Computed values

Calculations on Al incorporated on the vanadium sublattice (4-fold site) in tetragonal Sc2VO5 in I-4, no. 82 (1/5 substitution) with HSE12 yield a calculated HOMO-LUMO gap of 0.355 eV, a net spin magnetic moment per cell of 3 μB and a max. atomic spin moment ms of 0.655 μB.